First-principles data

We ran rev-vdW-DF2 on the reaction HCOOH* → HCO* + OH* on Ru(0001) precovered with 5.9 CH3 per nm² (1.02 nm² cell) and found that its d(C–O) at the transition state for the bond being cleaved is 1.98 Å, its transition-state imaginary-mode wavenumber with immobile slab atoms, sign dropped is 253 cm^-1, its net adsorbate charge at the transition state from Bader analysis is -0.81 e and its E_ZPE(TS) − E_ZPE(IS) is -0.04 eV.

When the reaction HCHO* → CH2* + O* on Ir(111) precovered with 7.8 Cl per nm² (1.03 nm² cell) is calculated with rev-vdW-DF2 (remark: the barrier may be too high, as the path starts above the reactants' lowest state; the search may have missed a lower arrangement of the layer; a lower path, on which other bonds change too, may exist), the d(C–O) at the transition state for the bond being cleaved is 2.21 Å, the transition-state imaginary-mode wavenumber with immobile slab atoms, sign dropped is 338 cm^-1, the net adsorbate charge at the transition state from Bader analysis is -0.65 e and the E_ZPE(TS) − E_ZPE(IS) is -0.09 eV.